Simulation summary

* B2 RuAl [Pm-3m], -2.4% uniaxial strain along [110]: r²SCAN DOS within ~0.2 eV of E_F 0.732 states/eV per atom, Fermi velocity averaged over the Fermi surface 5.909 10⁵ m/s, ΔE vs. the undeformed cell 7.875 meV per atom, stress along the uniaxial loading direction (positive for tension) -7.971 GPa
* ZrSeTe, 2D form: optB88-vdW DOS within ~0.2 eV of E_F 0.193 states/eV per atom
* IrNi [P4/mmm]: LDA DOS within ~0.2 eV of E_F 1.208 states/eV per atom, Fermi velocity averaged over the Fermi surface 3.975 10⁵ m/s
* alpha′-CoFe, +1% uniaxial strain along [111]: PBEsol DOS within ~0.2 eV of E_F 0.756 states/eV per atom, Fermi velocity averaged over the Fermi surface 3.708 10⁵ m/s, spin polarisation near the Fermi level -59.14 %, maximum site-projected spin moment 2.721 μB, ΔE vs. the undeformed cell 1.074 meV per atom, stress along the uniaxial loading direction (positive for tension) 3.398 GPa; vs experimental value: unstrained Fe0.5Co0.5 (B2, Pm-3m): ordered moment 3 μB (for Fe, ordered alloy, approximate value, polarised neutron diffraction)